{"formula": "clean anatase TiO2(101) with adsorbed SOCl2", "case": "undissociated, 0.86 molecules/nm²", "xc": "r2SCAN+rVV10", "remark": "not checked against measurements", "adsorption energy E_ads (negative = exothermic) [eV]": -0.83}
{"formula": "SiH(NMe2)3 adsorbed on α-quartz SiO2(0001) with 9.7 geminal silanols per nm²", "case": "undissociated, 0.70 molecules/nm²", "xc": "RPBE-D3//r2SCAN+rVV10", "remark": "the same calculation in r2SCAN+rVV10 missed its lab check", "adsorption energy E_ads (negative = exothermic) [eV]": -0.69}
{"formula": "SiF4/β-Si3N4(0001) with 6.0 OH and 6.0 NH per nm²", "case": "undissociated, 0.67 molecules/nm²", "xc": "HSE06-D3//r2SCAN+rVV10", "remark": "not checked against measurements; the surface is metastable, as it has a lower form", "adsorption energy E_ads (negative = exothermic) [eV]": -0.34}
{"formula": "PH3/m-HfO2(-111) adsorption system, fluorinated surface with 18.3 fluorine atoms/nm²", "case": "undissociated, 0.76 molecules/nm²", "xc": "r2SCAN+rVV10", "remark": "not checked against measurements; the surface is metastable, as it has a lower form; a bond of the surface opens", "adsorption energy E_ads (negative = exothermic) [eV]": -0.68}
{"formula": "trisilylamine adsorbed on Si(111), with one CH3 on each top Si atom", "case": "undissociated, 0.87 molecules/nm²", "xc": "HSE06-D3//r2SCAN+rVV10", "remark": "not checked against measurements", "adsorption energy E_ads (negative = exothermic) [eV]": -0.47}
{"formula": "hexamethyldisiloxane adsorbed on bare Cu(111)", "case": "undissociated, 0.67 molecules/nm²", "xc": "r2SCAN+rVV10", "remark": "this method missed its lab check", "adsorption energy E_ads (negative = exothermic) [eV]": -0.75}
{"formula": "atomic O adsorbed on chlorinated α-Al2O3(0001), with 5.1 terminal Cl and 5.1 bridging OH per nm²", "case": "θ = 0.73 nm⁻²", "xc": "HSE06-D3//r2SCAN+rVV10", "remark": "not checked against measurements; at best metastable, as a reacted form is lower in r2SCAN+rVV10; a bond of the surface opens", "adsorption energy E_ads (negative = exothermic) [eV]": -1.47, "adsorption energy using one-half the total energy of free O2 as the zero [eV]": 1.24}
{"formula": "cyclo-CH(CH2CH3)CH2CH2CH2CH2 adsorbed on Mo(110)", "xc": "RPBE//rev-vdW-DF2", "remark": "the same calculation in rev-vdW-DF2 missed its lab check", "E_ads (negative if bound) [eV]": 0.42, "ΔE_form (ref. CH4(g) and H2(g)) [eV]": 6.09}
{"formula": "SiCl2I2 on (110)-oriented tetragonal MoSi2 with a mixed Mo/Si terminating layer", "xc": "rev-vdW-DF2", "remark": "this method missed its lab check", "E_ads (negative if bound) [eV]": -2.78, "formation energy relative to HCl(g), SiH4(g), HI(g) and H2(g) [eV]": -5.64}
{"formula": "Ir(MeCp)(chd) adsorbed on Ir(111) precovered with 5.6 NH per nm²", "case": "1.61 nm² cell, chd: 1,3-cyclohexadiene", "xc": "RPBE//rev-vdW-DF2", "remark": "the same calculation in rev-vdW-DF2 missed its lab check on clean surfaces; the layer has a lower arrangement that the search missed; the search may have missed a lower arrangement of the layer", "E_ads (negative if bound) [eV]": 0.34}
{"formula": "CoCp2 adsorbed on bare cubic TaN(100), distorted", "case": "undissociated, 0.65 molecules/nm²", "xc": "r2SCAN+rVV10", "remark": "this method missed its lab check; the program warned about an electronic state; partly dissociated, with a bond stretched by over 18%; the thin slab distorts; the surface is metastable, as it has a lower form", "adsorption energy E_ads (negative = exothermic) [eV]": -2.11}
{"formula": "RuO2 adsorbed on Ru(10-15)", "xc": "r2SCAN+rVV10//rev-vdW-DF2", "remark": "the same calculation in rev-vdW-DF2 missed its lab check", "E_ads (negative if bound) [eV]": -7.08, "ΔEf (vs. Ru(s), H2O(g), H2(g)) [eV]": -0.58}
{"formula": "Pt(MeCp)Me3 adsorbed on hydroxylated hexagonal La2O3(0001), with 10.0 OH per nm²", "case": "undissociated, 0.83 molecules/nm²", "xc": "RPBE-D3//r2SCAN+rVV10", "remark": "not checked against measurements; one of several forms of this termination; the surface is metastable, as it has a lower form", "adsorption energy E_ads (negative = exothermic) [eV]": -0.93}
{"formula": "BH3/TiN(100), clean surface", "case": "undissociated, 0.86 molecules/nm²", "xc": "r2SCAN+rVV10", "remark": "this method missed its lab check; counts from the monomer, though the vapour can be largely dimers", "adsorption energy E_ads (negative = exothermic) [eV]": -2.53}
{"formula": "W(CO)6 adsorbed on bare Rh(111)", "case": "coverage 1.01 per nm², intact", "xc": "vdW-DF2", "remark": "the same calculation in r2SCAN+rVV10 missed its lab check; at best metastable, as a reacted form is lower in r2SCAN+rVV10", "adsorption energy E_ads (negative = exothermic) [eV]": -0.41}
{"formula": "CH4 on hydroxylated β-Ga2O3(010) carrying 5.8 on-top and 5.8 bridging OH groups per square nanometre", "case": "undissociated, 0.73 molecules/nm²", "xc": "RPBE-D3//r2SCAN+rVV10", "remark": "not checked against measurements", "adsorption energy E_ads (negative = exothermic) [eV]": -0.24}